compound, case, method, remark, result
all-amorphous Al2O3-on-InGaZn4O7 stack, "O vacancy with 2 N in place of 2 O beside it (charge +5; spin moment 1 μB; 0.9 Å into the amorphous Al2O3 from the interface; nearest its centre are N at 0.3 Å, N at 1.1 Å and Zn at 2.2 Å) in a stack", PBEsol on HSE06 geometries, atoms' shifts narrowly missed their lab check; one small model of the interface; includes a wider rearrangement of the stack; atoms move off their sites, "defect-induced Zn 2p BE shift in the initial-state approximation (one atom, 3.0 Å from the defect center) 1.68 eV; initial-state ΔBE(O 1s) due to the defect (avg. of 2 atoms, 3.1 Å from defect center) 1.77 eV; defect-induced O 1s BE shift without final-state effects (one atom 3.3 Å from the defect center, 3rd highest signed value of the 3 site types there) 0.93 eV; defect-induced O 1s core-level binding energy shift (initial-state approximation, single atom at 3.3 Å from the defect centre, 2nd highest in value of 3 groups there) 1.05 eV; defect-induced initial-state O 1s binding-energy shift for one atom 3.3 Å from the defect center (highest value among 3 site types at that distance) 2.33 eV; defect-induced Al 2p BE shift in the initial-state approximation (one atom, 3.4 Å from the defect center) 1.44 eV"
all-amorphous HfO2-on-InGaZn4O7 stack, "O vacancy (charge 0; 5.5 Å into the amorphous InGaZn4O7 from the interface; nearest its centre are Zn at 1.8 Å, Zn at 1.8 Å and In at 1.9 Å) in a stack", PBEsol on HSE06 geometries, atoms' shifts narrowly missed their lab check; one small model of the interface, "initial-state ΔBE(Zn 2p) due to the defect (avg. of 2 atoms, 1.8 Å from defect center) 0.71 eV; defect-induced In 3d BE shift in the initial-state approximation (one atom, 1.9 Å from the defect center) 0.34 eV; defect-induced Zn 2p BE shift in the initial-state approximation (one atom, 2.8 Å from the defect center) 0.20 eV; defect-induced O 1s BE shift in the initial-state approximation (one atom, 2.9 Å from the defect center) 0.12 eV; initial-state ΔBE(O 1s) due to the defect (avg. of 2 atoms, 3.0 Å from defect center) 0.06 eV; defect-induced O 1s BE shift in the initial-state approximation (one atom, 3.2 Å from the defect center) 0.03 eV"